Calculated properties

Compound, Symmetry, Theory, Remark, ΔE (vs. F-43m phase) [meV/atom]
HfAuAl intermetallic, No. 194, SCAN, doubtful: it includes the strain energy of another functional's geometry, 55.13
HfPtGe, Pnma, r2SCANh, doubtful: it includes the strain energy of another functional's geometry, 115.3
MgCuP (magnesium copper phosphide), No. 129, DFT (LDA), -, -71.58
TiPtSi (titanium platinum silicide), No. 189, HISS, doubtful: it includes the strain energy of another functional's geometry, 47.64
CuInSn intermetallic, No. 166, DFT (r2SCAN), doubtful, 2.09
ZrAuIn intermetallic, No. 194, hybrid DFT (HSE06), doubtful: it includes the strain energy of another functional's geometry, 91.59